DFT results

When monoclinic HgN4H8Cl2 (No. 12) is calculated with LAK, the conduction-band effective mass is 1.16 m0.

We ran PBEsol on trigonal Ta4Hf5 (No. 164) and found that its D_calc is 15.16 g/cm3, its ⟨dNN⟩ is 2.797 angstrom, its unit-cell parameter a is 4.797 angstrom, its length of lattice vector c is 8.883 angstrom and its mean distance d_avg of the 8 nearest atoms from the Hf site is 2.970 angstrom.

We ran MACE-MPA-0 (machine-learned potential) on rhombohedral AgCu2Bi4 (No. 166) (at a pressure of 3 GPa) and found that its average volume per atom is 24 Å3/atom.

When trigonal Si9C7 (No. 156) is calculated with rev-vdW-DF2, the formation energy per atom is 0.5 eV/atom.

When LaOs2Zn2C (P4/mmm) is calculated with r²SCAN+SOC, the formation energy per atom is -0.2 eV/atom.

When orthorhombic La6Cr6P17 (No. 42) is calculated with PBE, the unit-cell parameter a is 14.69 angstrom, the cell parameter along the b axis is 14.70 angstrom and the length of lattice vector c is 10.64 angstrom.

We ran PBEsol on W2AuSe4 (Fd-3m) and found that its DOS within ~0.4 eV of EF is 1.013 states/eV per atom, its elastic tensor component C11 is 111.7 GPa, its elastic tensor component C12 is 112.0 GPa and its elastic tensor component C44 is -3.69 GPa.

When Ta3N5 (Cmcm) (-1.5% uniaxial strain along [100]) is calculated with PBEsol, the conduction-band effective mass is 0.39 m0.